Formula  Case  Functional  Remark  Isotropic ⁴⁷Ti hyperfine coupling a [MHz]  Axial ⁴⁷Ti hyperfine coupling b (A∥ = a + 2b) [MHz]
rutile titanium dioxide  nearest-neighbor Mg_Ti–V_O pair, charge +1, spin 1/2, about C1 symmetry, nucleus: Ti with 6 O at 1.87 to 2.10 Å, 4.54 Å from the atom with the most spin, mean of 2 alike  r2SCAN on HSE06 geometries  this charge is never the stable one; in a test radical the isotropic part was over 25% off the all-electron value  -0.11  -0.27